compound; space group; case; method; theoretical largest gap near E_F [eV]; theoretical highest occupied to lowest unoccupied eigenvalue gap [eV]
CGeSi2; #122; Sb at the Ge position (Sb_{Ge}), 1 out of 8; GGA-PBE; 0.219; 0.000